When the rocksalt CsCl(110) surface (space group Fm-3m) (12.5 Å thin film) is calculated with WC, the ionization energy is 5.2 eV. As measured, CsCl (Pm-3m) has an ionisation energy of 7.71 eV (photoelectric threshold). When the Ag(001) surface (12.4 Å thin film) is calculated with GGA-PBE, the density of states within about 0.2 eV of the Fermi level is 0.275 states/eV per atom. When NiAs-type TiS is calculated with PBE+rVV10L (remark: doubtful: it includes the strain energy of another functional's geometry), the energy of formation is -1.5 eV/atom. Measurements on it find a formation enthalpy of -65 kcal/mol (298 K). When In<sub>5</sub>GaAl<sub>2</sub>P<sub>6</sub>Sb<sub>2</sub> (space group Pm) is calculated with GGA-PBEsol, the energy of formation is -0.2 eV/atom.